At the PBE level, hexagonal CoAg (P-6m2, #187) shows a net magnetic moment μ of 0.88 μ_B/atom.

According to PBEsol, MoWSi4 (P4/mmm) (1 + 1 superlattice) has a theoretical density of 8.122 g/cm^3, a mean nearest-neighbor separation of 2.595 Å, a cell length a of 3.200 Å, a cell parameter along the c axis of 7.828 Å, a mean interatomic distance between molybdenum and its 10 nearest neighbouring atoms of 2.606 Å and a mean interatomic distance between tungsten and its 10 nearest neighbouring atoms of 2.613 Å.

According to HSE06, tetragonal NaAgTe (P4/nmm, #129) has a calculated Eg of 1.26 eV.

According to HSE06@PBE, a sheet of BiSbSeTe2 (2L, θ = 180°, Te atop Te) (remark: doubtful) has a CBM depth below vacuum of 4.78 eV.

At the r2SCAN+rVV10 level, a sheet of WS2 shows an IP of 5.89 eV.

According to rSCAN, Ag5CuIn2 (Pmm2) has an electronic density of states near the Fermi level (within about 0.4 eV) of 0.310 states/eV per atom.

According to MS2, a sheet of HfSTe has an electronic density of states near the Fermi level (within about 0.2 eV) of 0.199 states/eV per atom.

At the PBE+D3(BJ) level, a sheet of SnSeTe shows an electronic density of states near the Fermi level (within about 0.2 eV) of 0.402 states/eV per atom.

According to vdW-DF, a sheet of MoSe2 (180°-twisted bilayer with Se in the hollow position) has an IP of 5.29 eV.

According to HSEsol, a sheet of SnS2 (2L, θ = 180°, S atop S) has a CBM depth below vacuum of 5.16 eV.

According to PBEsol, orthorhombic InBAl2Sb2P2 (Pmm2, #25) has a cell length a of 3.941 Å, a unit-cell edge length b of 8.093 Å, a cell parameter along the c axis of 5.726 Å, a theoretical density of 4.410 g/cm^3, a mean nearest-neighbor separation of 2.332 Å and a mean interatomic distance between phosphorus and its 4 nearest neighbouring atoms of 2.387 Å.

At the PW91 level, monoclinic Nb2Mo4IrPt (Pm, #6) shows an electronic density of states near the Fermi level (within about 0.4 eV) of 1.068 states/eV per atom.

According to revPBE, hexagonal Sb (P6/mmm, #191) has an electronic density of states near the Fermi level (within about 0.4 eV) of 0.582 states/eV per atom.

At the PBE+D3(BJ) level, trigonal SnGeS3Se (P3m1, #156) (superlattice period 2 + 2) shows a theoretical density of 4.677 g/cm^3, a mean nearest-neighbor separation of 2.534 Å, a cell length a of 3.586 Å, a cell parameter along the c axis of 23.37 Å, a mean interatomic distance between tin and its 6 nearest neighbouring atoms of 2.588 Å and a mean interatomic distance between germanium and its 6 nearest neighbouring atoms of 2.495 Å.

At the HSEsol level, a sheet of CoBr2 (bilayer, parallel stacking, Br above subsurface Br) shows a net magnetic moment μ of 1.00 μ_B/atom.

According to PBE, tetragonal CeLaTa2S2 (P4mm, #99) has a mean atomic volume of 24.1 A^3/atom.